[DFT-PBEsol] TiVRh (P2/c, monoclinic): volume = 14 Å³ per atom
[HSE12s] Sr3LiPd3 (Cmcm, orthorhombic): volume = 26 Å³ per atom
[PET-MAD-S 1.6 (machine-learned potential)] LaYSbBi (R3m, rhombohedral), +2% [11-20] uniaxial strain: volume = 34 Å³ per atom
[OFR2] W6CoPtNi4 (Amm2, orthorhombic), (100) plane strained biaxially by -4.5%: volume = 13 Å³ per atom
[r2SCAN+D3(BJ)] C14H10N4S4 (C2/m, monoclinic), -2.4% [001] uniaxial strain: volume = 11 Å³ per atom
[MACE-MPA-0 (machine-learned potential)] ordered Hf0.25Zr0.75Co (Pmmm, orthorhombic): volume = 16 Å³ per atom
[DFT-PBEsol] CaScMn2Ge2 (P-3m1, trigonal): volume = 18 Å³ per atom
[DFT-PBEsol] Y2Ni4AlSi3 (P-4m2), -0.8% biaxial strain in the (001) plane: volume = 15 Å³ per atom
[MACE-MPA-0 (machine-learned potential)] YMnCuP2 (I-4m2, tetragonal) (remark: not the ground state): volume = 15 Å³ per atom
[DFT-HSE06] RbKCdO2 (I4mm), +1.5% biaxial strain in the (001) plane: volume = 24 Å³ per atom
[MACE-MPA-0 (machine-learned potential)] Sc4TiCd5 (P4/mmm, tetragonal): volume = 22 Å³ per atom
[MACE-MPA-0 (machine-learned potential)] MgScAu4Zn2 (R3m, rhombohedral), R3m-type order, 75% pairs of dissimilar atoms: volume = 17 Å³ per atom